Computed values

DD-RSH-CAM with spin-orbit coupling gives Sr5Bi6NiO12Br6 (space group Amm2) a computed VBM–CBM gap of 4.59 eV.

HSE predicts that NaInTe2 (space group I-42d) has a computed VBM–CBM gap of 2.12 eV.

r²SCAN+rVV10 gives Pt2Se (space group P-1) a computed VBM–CBM gap of 0.00 eV.

r²SCAN+U gives MgCoO3 (space group P-1) a computed VBM–CBM gap of 1.58 eV.

When LiMgBi (F-43m) is measured, the band gap is 0.4 eV (antifluorite type). HSE predicts that half-Heusler LiMgBi (space group F-43m) has a computed VBM–CBM gap of 1.12 eV.

HSE gives Cu6Zn9Te2 (space group P-4m2) a computed VBM–CBM gap of 0.00 eV.

HSE gives HgReCl6 (space group R3) a computed VBM–CBM gap of 2.49 eV.

r²SCANh predicts that CoAlO3 (space group R-3) has a computed VBM–CBM gap of 3.72 eV.